{"compound": "rutile TiO2", "space_group": "P42/mnm, #136", "system": "pressure: 12 GPa", "lab value": "TiO2 (anatase, I41/amd) at ambient pressure: hole mass = 0.8 m_e", "method": "DFT (PBE)", "directionally averaged hole effective mass (harmonic mean) [mₑ]": 2.403}
{"compound": "SnPbBr2I2", "space_group": "R3m, #160", "method": "DFT (LDA)", "directionally averaged hole effective mass (harmonic mean) [mₑ]": 0.545}
{"compound": "Ba2YNbO6", "space_group": "Fm-3m", "system": "-0.75% biaxial strain in the (001) plane", "method": "DFT (PBEsol)", "remark": "doubtful", "directionally averaged hole effective mass (harmonic mean) [mₑ]": 1.392}
{"compound": "ordered Sn0.5Ge0.5Sb2Te4", "system": "nanosheet, +4% in-plane biaxial strain", "method": "DFT (LDA)", "remark": "doubtful: the gap is so narrow that the bands may be inverted", "directionally averaged hole effective mass (harmonic mean) [mₑ]": 0.439}
{"compound": "CdH2O2", "system": "nanosheet", "method": "PBEsol+D3(BJ)", "remark": "doubtful", "directionally averaged hole effective mass (harmonic mean) [mₑ]": 1.254}
{"compound": "paraelectric LiNbO3", "space_group": "R-3c", "method": "DFT (PBEsol)", "directionally averaged hole effective mass (harmonic mean) [mₑ]": 1.803}
{"compound": "ordered W0.75Mo0.25S0.25Se1.75", "space_group": "P3m1, #156", "system": "-1% biaxial strain parallel to (0001)", "method": "GFN1-xTB (tight binding)", "remark": "doubtful: it relaxed to a cell whose proportions differ from the given one's by over 8%", "directionally averaged hole effective mass (harmonic mean) [mₑ]": 1.124, "E(ε) − E(0) [meV/atom]": 2.318, "average in-plane normal stress (+ tensile, − compressive) [GPa]": -2.008}
{"compound": "ordered Hf0.25Zr0.25Ti0.5O2", "space_group": "Amm2, #38", "method": "DFT (LDA)", "remark": "doubtful", "directionally averaged hole effective mass (harmonic mean) [mₑ]": 1.134}
{"compound": "HfSiO4", "space_group": "R-3m, #166", "system": "+1.5% biaxial strain parallel to (0001)", "method": "DFT (PBE)", "remark": "doubtful", "directionally averaged hole effective mass (harmonic mean) [mₑ]": 1.886}
{"compound": "ordered WSe1.5S0.5", "system": "nanosheet, uniaxially strained by +3% along a shortest lattice vector, transverse dimensions unchanged", "method": "DFT (PBE)", "directionally averaged hole effective mass (harmonic mean) [mₑ]": 0.415, "E(ε) − E(0) [meV/atom]": 9.948, "uniaxial membrane stress (negative in compression) [N/m]": 3.336}
{"compound": "MnSbS3", "space_group": "R-3", "system": "-0.8% biaxial strain in the (0001) plane", "method": "rVV10", "directionally averaged hole effective mass (harmonic mean) [mₑ]": 1.183, "largest atomic spin magnetic moment [Bohr magnetons]": 2.494, "E(ε) − E(0) [meV/atom]": 1.166, "average in-plane normal stress (+ tensile, − compressive) [GPa]": -1.127}
{"compound": "ordered Hf0.75Zr0.25O2", "space_group": "P-4m2, #115", "system": "in the Hf3TiO8 lattice", "method": "DFT (r2SCAN)", "remark": "doubtful", "directionally averaged hole effective mass (harmonic mean) [mₑ]": 1.192}
{"compound": "LaBaLiTeO6", "space_group": "F-43m, #216", "system": "pressure: 8 GPa", "method": "DFT (r2SCAN)", "remark": "doubtful", "directionally averaged hole effective mass (harmonic mean) [mₑ]": 1.255}
{"compound": "ordered AlP0.375As0.625", "space_group": "Pm, #6", "system": "under uniaxial strain of -1.2% in the [001] direction", "method": "DFT (PBEsol)", "directionally averaged hole effective mass (harmonic mean) [mₑ]": 0.281, "E(ε) − E(0) [meV/atom]": 1.297, "uniaxial stress σ (positive in tension) [GPa]": -1.536}
{"compound": "AlGaO3", "space_group": "I4/mcm, #140", "method": "DFT (LDA)", "directionally averaged hole effective mass (harmonic mean) [mₑ]": 1.332}
{"compound": "Rb4Si2GeCS2", "space_group": "Cm, #8", "system": "under uniaxial strain of +1.6% in the [100] direction", "method": "PBE+D3", "remark": "doubtful", "directionally averaged hole effective mass (harmonic mean) [mₑ]": 1.878}
{"compound": "Bi5SbSeTe8", "system": "nanosheet, -1% in-plane biaxial strain", "method": "MS2", "directionally averaged hole effective mass (harmonic mean) [mₑ]": 0.597, "E(ε) − E(0) [meV/atom]": 1.552, "average in-plane stress (tensile positive) [N/m]": -0.766}
{"compound": "H2CdGeO4", "space_group": "Pm, #6", "system": "+1% biaxial strain parallel to (001)", "method": "DFT (PBEsol)", "directionally averaged hole effective mass (harmonic mean) [mₑ]": 1.511}
{"compound": "ScGe2SbTe5", "space_group": "P3m1", "system": "+1% biaxial strain in the (10-10) plane, other dimensions held", "method": "rev-vdW-DF2", "directionally averaged hole effective mass (harmonic mean) [mₑ]": 0.169, "E(ε) − E(0) [meV/atom]": 1.655, "average in-plane normal stress (+ tensile, − compressive) [GPa]": 0.923}
{"compound": "B4P2AsSb", "space_group": "Cm, #8", "method": "DFT (PBE)", "directionally averaged hole effective mass (harmonic mean) [mₑ]": 0.262}
{"compound": "smithsonite (ZnCO3)", "space_group": "R-3c, #167", "system": "+0.75% biaxial strain parallel to (0001)", "method": "DFT (PBEsol)", "directionally averaged hole effective mass (harmonic mean) [mₑ]": 1.652, "E(ε) − E(0) [meV/atom]": 0.825, "average in-plane normal stress (+ tensile, − compressive) [GPa]": 2.136}
{"compound": "ordered AlTe0.25Se0.25S0.5", "space_group": "P3m1, #156", "method": "DFT (LDA)", "directionally averaged hole effective mass (harmonic mean) [mₑ]": 0.296}
{"compound": "Ag2MgSiS4", "space_group": "I-4, #82", "method": "DFT (PBEsol)", "directionally averaged hole effective mass (harmonic mean) [mₑ]": 1.091}
{"compound": "ScHO2", "space_group": "Cmc21, #36", "system": "pressure: 2 GPa", "method": "rev-vdW-DF2", "remark": "doubtful", "directionally averaged hole effective mass (harmonic mean) [mₑ]": 1.104}
{"compound": "Mo2S3Se", "space_group": "C2/m", "system": "-0.8% biaxial strain in the (100) plane", "method": "DFT (LDA)", "directionally averaged hole effective mass (harmonic mean) [mₑ]": 0.817}
{"compound": "SnS2", "system": "nanosheet", "method": "DFT (PBE)", "directionally averaged hole effective mass (harmonic mean) [mₑ]": 0.457}
{"compound": "CdMgAs2O7", "space_group": "C2, #5", "method": "PBE+D3", "remark": "doubtful", "directionally averaged hole effective mass (harmonic mean) [mₑ]": 2.053}
{"compound": "HfZrGe2O8", "space_group": "Pm", "method": "RPBE", "directionally averaged hole effective mass (harmonic mean) [mₑ]": 2.961}
{"compound": "Na2H4NiSe2O10", "space_group": "P-1, #2", "system": "ε_biax = +2% in the (100) plane, all other strains zero", "method": "DFT (PBE)", "remark": "doubtful: the differences between the cells may be largely numerical noise or rounding", "directionally averaged hole effective mass (harmonic mean) [mₑ]": 7.369}
{"compound": "Ta2O5", "space_group": "Pmm2", "method": "DFT (PBE)", "directionally averaged hole effective mass (harmonic mean) [mₑ]": 1.871}
{"compound": "BaCaW2O8", "space_group": "I-4", "system": "at 10 GPa", "method": "SCAN", "directionally averaged hole effective mass (harmonic mean) [mₑ]": 1.764}
{"compound": "ordered Ge0.5Si0.5O2", "space_group": "P21/c, #14", "system": "under uniaxial strain of +1.5% in the [001] direction", "method": "DFT (PBEsol)", "directionally averaged hole effective mass (harmonic mean) [mₑ]": 1.294, "E(ε) − E(0) [meV/atom]": 1.796, "uniaxial stress σ (positive in tension) [GPa]": 4.766}